DFT results

According to PBEsol, a Fe-for-Ru substitution in RuIr₂Cu₂Al₄ (C2) (1 of 4 replaced) has a density of states N(E) averaged over approximately EF ± 0.4 eV of 0.622 states/eV per atom, a spin polarisation near the Fermi level of -0.49 %, a cell spin magnetic moment of 3.084 μ_B and a maximum spin magnetic moment on a single atom of 1.827 μ_B. According to PBEsol, a neutral Mo vacancy in Mo₄Cr₅ (I4/mmm) (cell size N_atoms = 27) has a density of states N(E) averaged over approximately EF ± 0.4 eV of 0.834 states/eV per atom. At the r²SCAN+rVV10 level, a neutral Zn vacancy in ScPt2Zn (I4/mmm) (32-atom cell) shows a density of states N(E) averaged over approximately EF ± 0.4 eV of 0.297 states/eV per atom. According to PBEsol, Ir substituting for Pd (site 1 of 3) in Pd4Ni2Ge2Si (Amm2) (1 in 16) has a density of states N(E) averaged over approximately EF ± 0.4 eV of 0.317 states/eV per atom. At the HSE06 level, platinum digermanide (110) (Pnnm) (4.2 Å thick film) shows a density of states N(E) averaged over approximately EF ± 0.4 eV of 0.586 states/eV per atom. According to r²SCAN, Si substituting for Ni in B2 NiAl (Pm-3m) (1 in 16) has a density of states N(E) averaged over approximately EF ± 0.4 eV of 0.358 states/eV per atom. At the HSE06 level, Ti₆C₂O (P4₂/mnm) shows a density of states N(E) averaged over approximately EF ± 0.4 eV of 0.380 states/eV per atom. According to HISS, a neutral B interstitial in MgAgSn (I4/mmm) (cell size N_atoms = 30) has a density of states N(E) averaged over approximately EF ± 0.4 eV of 0.303 states/eV per atom. At the LDA level, tetragonal Cu₃AsS₄ shows a density of states N(E) averaged over approximately EF ± 0.4 eV of 0.259 states/eV per atom. At the PBEsol level, a neutral H interstitial in AcMoGeO₆ (P312) (cell size N_atoms = 27) shows a density of states N(E) averaged over approximately EF ± 0.4 eV of 0.308 states/eV per atom, a spin polarisation near the Fermi level of 51.38 %, a cell spin magnetic moment of 3.808 μ_B and a maximum spin magnetic moment on a single atom of 1.140 μ_B. According to AM05, TiNb₃CN₃ (Pm3̄m) has a density of states N(E) averaged over approximately EF ± 0.4 eV of 0.466 states/eV per atom. According to PBEsol, Cu4Zn2AlGa3 (Pmm2) has a density of states N(E) averaged over approximately EF ± 0.4 eV of 0.263 states/eV per atom and a ΔH_mix relative to Cu₂ZnAl₂ (Pmmn) and Cu₂ZnGa₂ (Pmmn) of 0.964 meV/atom. At the PBEsol level, a neutral Ge-on-Ti antisite defect in Ti₂CGe (R3̄m) (cell size N_atoms = 28) shows a density of states N(E) averaged over approximately EF ± 0.4 eV of 0.466 states/eV per atom. According to r²SCAN, a Ru-for-Fe substitution in Nb₂FeB₂ (P4/mbm) (1 of 6 replaced) has a density of states N(E) averaged over approximately EF ± 0.4 eV of 0.375 states/eV per atom, a spin polarisation near the Fermi level of 6.45 %, a cell spin magnetic moment of 10.27 μ_B and a maximum spin magnetic moment on a single atom of 2.287 μ_B. At the AM05 level, a neutral Al vacancy in Ti₃AlO (Cmcm) (cell size N_atoms = 30) (remark: doubtful: the average over energy may be far from the value at the Fermi level itself, and can even change the other way) shows a density of states N(E) averaged over approximately EF ± 0.4 eV of 0.702 states/eV per atom. At the MS-B86bl level, an Al-for-In substitution in Ca₂IrInN (P4/mmm) (1 of 6 replaced) shows a density of states N(E) averaged over approximately EF ± 0.4 eV of 0.436 states/eV per atom.